Calculations on the first intermediate in the aqueous cleavage of the Si-H bond of SiH(NH2)2-H (a cluster model of hydrogen-rich nitride or polysilazane) by HF (3 further explicit waters, etchant at 1 mol/L, associative path; at this point: adduct) with ωB97M-V/SMD//B3LYP-D4 yield a Si-H Wiberg bond order (bond to the leaving group) of 0.86, an intrinsic atomic orbital charge on the central Si of 1.32 e, an intrinsic atomic orbital charge on the leaving H of -0.23 e and a Si-F Wiberg bond order (new bond) of 0.46.
Calculations on Si_Hf–C_O in monoclinic HfO2 in P2_1/c, No. 14 (on the O site with 4 Hf neighbours at a mean 2.20 Å, net spin 0 μB at charge 0 and 1 μB at charge -1) with HSE (remark: it has rearranged away from the named sites; one charge is never the lowest (negative U); a lower electronic state was found; such energies were too low in their lab check) yield a vertical photoionization energy (electron release from charge -1) of 4.44 eV.
With r²SCAN, we obtain for Co migration by the vacancy mechanism in ZrSi2 in Cmcm (on Zr's site, paired with a vacancy of Zr, axes c < a < b) (remark: this method missed its lab check) an activation energy of diffusion at a fixed vacancy concentration of 2.76 eV.
Calculations on an In atom (bonded to 4 O; 3.64 Å from the defect) at an O vacancy (charge 0; the missing O was bonded to 2 Ga and 1 Zn; nearest metals Zn at 1.5 Å, Ga at 1.8 Å, Ga at 2.1 Å, Zn at 3.1 Å and Zn at 3.3 Å) in amorphous In-Ga-Zn-O (In:Ga:Zn = 1:1:2) with HSE06 on r2SCAN geometries (remark: such values missed their lab check, which had only other elements; a learned potential made the glass; includes a lasting rearrangement of the glass; the sign means little, as η is near 1) yield a quadrupole coupling C_Q of ¹¹⁵In of -213 MHz.
With rev-vdW-DF2, we obtain for SiHCl2 adsorbed on Si-terminated MnP-type RhSi(011) (axes b < a < c) precovered with 4.4 PF3 per nm² (1.58 nm² cell) (remark: this method missed its lab check on clean surfaces) a formation energy (against HCl(g), SiH4(g) and H2(g)) of -1.75 eV.
Calculations on interstitial H near the Si2N2O/Si(001) interface (1.3 Å into the Si from interface 2, bonded to 2 Si at charge +1, bonded to 1 Si at charge -1, Fermi level at the VBM of Si, against H2 molecules) with HISS (remark: one site in one model; not checked against measurements) yield a formation energy (charge +1) of -0.06 eV, a formation energy (charge 0) of 0.96 eV and a formation energy (charge -1) of 1.93 eV.
Calculations on a bilayer of α-In2Se3-type In2Te3 (fourfold side down) midway between AbBcA BaAcB and AbBcA CbBaC stacking (sites lettered from the bottom, anions in capitals) with optB86b-vdW (remark: not checked against measurements; rough, as the gap is nearly or fully closed; a layer's own planes slip at some shifts, so it may keep its form only by symmetry) yield an electrostatic potential step (vacuum above minus below) of -1394.1 mV.
With r2SCAN+rVV10 with HSE06 band edges, we obtain for the point defect Zn_Mo in 2H-MoTe2 in P6_3/mmc, No. 194 (with the pure elements as reservoirs) (remark: not converged with the cell's size; not checked against measurements) a formation energy with Fermi level in mid gap of 3.02 eV and a most stable charge with Fermi level in mid gap of 0.00 e.
Calculations on Ru(acac)3 adsorbed on Si0.5Ge0.5(100)-(2×1), with one H on each dimer atom (coverage 0.41 per nm², intact) with rev-vdW-DF2//r2SCAN+rVV10 (remark: not checked against measurements; one random arrangement of the alloy) yield an adsorption energy (negative if bound) of -0.63 eV.
Calculations on an In atom (with a share of the trapped electrons; neighbours O at 2.11, 2.17, 2.40 and 2.42 Å; nearest metal Zn at 2.57 Å; 2.39 Å from the defect) at an O vacancy holding one H (charge -1; as H on metal; the missing O was bonded to 2 In and 2 Zn; nearest metals Zn at 1.7 Å, Zn at 1.9 Å, In at 2.4 Å, Zn at 2.5 Å and Ga at 3.2 Å) in amorphous In-Ga-Zn-O (In:Ga:Zn = 3:1:1) with HSE06 ΔSCF on r2SCAN geometries (remark: not checked against measurements; a learned potential made the glass; it may ionize in a larger cell; metals trap two of the electrons, and in HSE06 such forms are almost never as stable as charge +1; includes a lasting rearrangement of the glass; without the cell's charged background, about 0.2 eV higher per unit of positive charge) yield a core-level In 3d binding-energy shift (relative to its element's mean in the defect-free film) of -0.63 eV.
Calculations on Al in solid solution in orthorhombic IrSi in Pnma, No. 62 (rich limits set by the pure elements or spontaneous vacancies, ignoring other compounds) with PBEsol on r2SCAN geometries (remark: the same calculation in r2SCAN missed its lab check) yield an equilibrium activation energy of diffusion by Si vacancies, from its most stable site (Ir-rich) of 3.24 eV and an equilibrium activation energy of diffusion by Si vacancies, from its most stable site (Si-rich) of 5.95 eV.
Calculations on an O atom (bonded to 2 In and 1 Ga; 1.99 Å from the defect) at interstitial H (charge -1; as a hydroxyl; nearest metals Ga at 2.6 Å, In at 2.7 Å, In at 2.7 Å, In at 2.8 Å and Ga at 3.0 Å) in amorphous indium-gallium oxide (2:1 In:Ga) with HSE06 on r2SCAN geometries (remark: such values missed their lab check; a learned potential made the glass; it may ionize in a larger cell; metals trap two of the electrons, and in HSE06 such forms are almost never as stable as charge +1; the sign means little, as η is near 1) yield a quadrupole coupling C_Q of ¹⁷O of 4.08 MHz.
Calculations on Si_Al–S_N in wurtzite AlN in P6_3mc, No. 186 (in its lowest form at each charge) with HSE (remark: not checked against measurements) yield a relaxation volume (charge +1, Fermi level at the valence band top) of 10.9 Å³, a relaxation volume (charge +1, Fermi level at the conduction band bottom) of 17.9 Å³, a slope of the formation energy with tensile biaxial strain in the (001) plane (charge +1, Fermi level at the valence band top) of -76 meV/%, a slope of the formation energy with tensile strain under uniaxial stress along [100] (charge +1, Fermi level at the valence band top, minimum over orientations) of -34 meV/% and a slope of the formation energy with tensile strain under uniaxial stress along [100] (charge +1, Fermi level at the valence band top, maximum over orientations) of -12 meV/%.
Calculations on H_i–B_Si in tetragonal HfSiO4 in I4_1/amd, No. 141 (charge -1, spin 1/2, about C1 symmetry) with r2SCAN on HSE06 geometries (remark: this charge is never the stable one) yield a net spin on all the B atoms of 0.43 electrons, a net spin on all the H atoms of 0.00 electrons, a net spin on all the Hf atoms of 0.09 electrons, a net spin on all the O atoms of 0.33 electrons and a net spin on all the Si atoms of 0.14 electrons.
With HSE06 on r2SCAN geometries, we obtain for an O atom (bonded to 2 Ga and 1 Zn; 3.90 Å from the defect) at interstitial H (charge -1; as a hydroxyl; nearest metals Ga at 2.5 Å, Zn at 2.6 Å, Ga at 2.7 Å, Zn at 2.8 Å and Ga at 3.0 Å) in amorphous gallium-zinc oxide (5:1 Ga:Zn) (remark: such values missed their lab check; a learned potential made the glass; metals trap two of the electrons) a quadrupole coupling C_Q of ¹⁷O of 5.96 MHz.
Calculations on hexagonal Ti2AlC in P6_3/mmc, No. 194 (MAX-phase structure, in shear on (0001) along [1-100], other stresses relaxed) with r²SCAN yield a strain normal to the plane (at 1.4% shear strain) of 0.0 %, a strain normal to the plane (at 3.5% shear strain) of 0.1 %, a strain normal to the plane (at 7% shear strain) of 0.5 %, a strain normal to the plane (at 8.8% shear strain) of 0.7 %, a strain normal to the plane (at 10.5% shear strain) of 0.9 % and a strain normal to the plane (at 11.5% shear strain) of 1.1 %.
With PBEsol on r2SCAN geometries, we obtain for an Ru atom dissolved interstitially in amorphous WO3 (charge +3, mean over cells) (remark: not checked against measurements; a learned potential made the glass; a lower path may be missing; the glass settles at the lowest site, which raises the barrier) a barrier to migrate 10 Å from its lowest site of 2.75 eV.
With RPBE, we obtain for V_Lu–N_i in orthorhombic LuSi in Cmcm, No. 63 (in a hole beside the vacant site) (remark: not checked against measurements; probably only metastable against splitting into two defects) a formation energy relative to that of N's most stable site (extreme Lu-rich limit, where a native defect costs no energy) of 4.66 eV, a formation energy relative to that of N's most stable site (extreme Si-rich limit, where a native defect costs no energy) of 0.86 eV and a formation energy relative to that of N's most stable site (chemical potentials midway between their two extremes) of 2.40 eV.
Calculations on the gas-phase reaction NbHF4 + H2 → NbH2F3 + HF with r2SCAN-D4//ωB97X-D3(BJ) (remark: the same calculation in ωB97M-V missed its lab check on activation energies; the saddle lies below the separated products) yield an activation enthalpy at 298 K (from separated reactants, singlet path) of 139.9 kJ/mol.
With HSE, we obtain for La_Hf–C_O in HfZrO4 in Pc, No. 7 (polar orthorhombic phase, Hf and Zr in alternate (001) planes, charge 0, spin 1/2, on the O site with 2 Hf and 2 Zr at a mean 2.19 Å, about C1 symmetry, nucleus: Hf with 6 O at 2.00 to 2.30 Å and 1 C at 2.17 Å, 2.17 Å from the atom with the most spin) (remark: this charge is never the stable one; the isotropic part lacks core polarization) an isotropic ¹⁷⁷Hf hyperfine coupling a of 3.53 MHz and an axial ¹⁷⁷Hf hyperfine coupling b (A∥ = a + 2b) of 2.05 MHz.
Calculations on an extra rhodium atom in phosphosilicate glass with a 1:8 P-to-Si ratio (charge -1, Fermi level at mid-gap, mean over cells' lowest sites) with HSE06 on r2SCAN geometries (remark: not checked against measurements; the glass is a bond-switching model) yield a solution energy (against a free Rh atom) of -0.28 eV.
With ωB97M-V with measured sublimation enthalpies and rev-vdW-DF2's formation energy of the solid, we obtain for the reaction 2 Ni(acac)2(g) + 14 Al(CH3)2Cl(g) + 13/2 H2(g) → Ni2Al3(s) + 4 Al(acac)(CH3)2(g) + 7 Al(CH3)Cl2(g) + 13 CH4(g) (acac: acetylacetonate) (remark: this method missed its lab check) a reaction enthalpy at 298 K of -18.90 eV.
Calculations on V_Lu–N_i in cubic Al2Lu in Fd-3m, No. 227 with r²SCAN (remark: not checked against measurements) yield a formation energy relative to that of N's most stable site (extreme Al-rich limit, where a native defect costs no energy) of 0.89 eV, a formation energy relative to that of N's most stable site (extreme Lu-rich limit, where a native defect costs no energy) of 3.21 eV and a formation energy relative to that of N's most stable site (chemical potentials midway between their two extremes) of 2.05 eV.
Calculations on V_Zr–Si_Zr in monoclinic ZrO2 in P2_1/c, No. 14 (charge -4, C1 symmetry, local vibrational mode: the highest of 3, mainly a stretch of O-Si) with HSE06 at r2SCAN's lattice (remark: its lab check passed, but had no case like this) yield a harmonic wavenumber of 1086 cm-1.
With RPBE on rescaled r2SCAN geometries, we obtain for the bound vacancy–carbon pair in hexagonal Re in P6_3/mmc, No. 194 (C next to 5 Re) (remark: not checked against measurements) a binding energy of interstitial C to the vacancy (positive if they attract, without zero-point energy) of 0.54 eV and a binding energy of interstitial C to the vacancy (positive if they attract, with zero-point energy from r2SCAN) of 0.56 eV.
With GGA-PBEsol, we obtain for zirconium hopping between interstitial positions in θ-Al2O3 in C2/m, No. 12 (path: the lowest for long-range travel along one line, charge +2) (remark: a rival form or path lies close; not checked against measurements) a migration volume (positive if pressure raises the barrier) of -1.8 Å³, a slope of the migration barrier with tensile biaxial strain in the (001) plane of 201 meV/% and a slope of the migration barrier with tensile strain under uniaxial stress along [100] of 27 meV/%.
With LAK on r2SCAN geometries, we obtain for a Ga atom (bonded to 4 O; 2.24 Å from the defect) at an O vacancy holding two H (charge 0; as two H on metals; the missing O was bonded to 2 Ga and 2 Zn; nearest metals Ga at 2.2 Å, Ga at 2.4 Å, Zn at 2.5 Å, Zn at 2.6 Å and Ga at 3.6 Å) in amorphous Ga-Zn oxide (Ga:Zn = 2:1) (remark: such values missed their lab check; a learned potential made the glass) a quadrupole coupling C_Q of ⁷¹Ga of -12.3 MHz.
Calculations on a Zn atom (bonded to 3 O; 3.43 Å from the defect) at an O vacancy (charge 0; the missing O was bonded to 1 In and 3 Zn; nearest metals Zn at 1.8 Å, Zn at 1.9 Å, In at 2.2 Å, Zn at 2.8 Å and Zn at 3.4 Å) in amorphous indium-zinc oxide (1:3 In:Zn) with r²SCAN (remark: such values missed their lab check; a learned potential made the glass) yield a quadrupole coupling C_Q of ⁶⁷Zn of 54.2 MHz and a field-gradient asymmetry η of 0.35.
Calculations on the reaction BH2* → BH* + H* (decomposition of an adsorbed fragment; the group's H moves to a surface C atom that is bonded to its site) at the two atoms of one dimer (C-BH2 and bare C) on diamond(001)-2×1 with H on all other surface sites (1.01 nm² cell) with transition-state theory on HSE06-D3(BJ)//r2SCAN+rVV10 (remark: r2SCAN+rVV10 missed its lab check on barriers; the surface rearranged as it relaxed) yield a log10 of the rate constant of crossing the barrier in s⁻¹ (700 °C) of 8.1, a log10 of the rate constant of crossing the barrier in s⁻¹ (900 °C) of 9.0 and a log10 of the rate constant of crossing the barrier in s⁻¹ (1100 °C) of 9.7.
Calculations on a lone Sb adatom at a step of Ag(100) whose edge runs along a close-packed row with transition-state theory on PBEsol with r2SCAN+rVV10's prefactor (remark: the same calculation in r2SCAN+rVV10 missed its lab check on barriers) yield a rate per path of hopping on the terrace (25 °C) of 0.037 s⁻¹, a rate per path of hopping on the terrace (100 °C) of 22 s⁻¹, a rate per path of hopping on the terrace (250 °C) of 31000 s⁻¹ and a rate per path of hopping on the terrace (400 °C) of 1.8e+06 s⁻¹.
With RPBE on rescaled r2SCAN geometries, we obtain for a free-standing 0.43 nm diameter [001] nanowire of TiSi2 in Fddd (with a the shortest axis and c the longest, 9 atoms per repeat, as Ti3Si6) (remark: not checked against measurements; partly reconstructed from the ideal cut) an excess energy over the bulk crystal (0 K) of 1.315 eV/atom and an excess energy per nominal surface area (0 K) of 1.60 J/m².
With transition-state theory with Eckart tunneling on PW6B95-D3(BJ)//ωB97X-D3(BJ), we obtain for the gas-phase abstraction Ru(CH3)Cp(CO)2 + O → Ru(CH2)Cp(CO)2 + OH (remark: not checked against measurements; one step's saddle wasn't found in DFT) a log10 of the rate constant in cm³ molecule⁻¹ s⁻¹ (100 °C, high-pressure limit) of -10.2, a log10 of the rate constant in cm³ molecule⁻¹ s⁻¹ (200 °C, high-pressure limit) of -10.6, a log10 of the rate constant in cm³ molecule⁻¹ s⁻¹ (300 °C, high-pressure limit) of -10.8 and a log10 of the rate constant in cm³ molecule⁻¹ s⁻¹ (400 °C, high-pressure limit) of -11.0.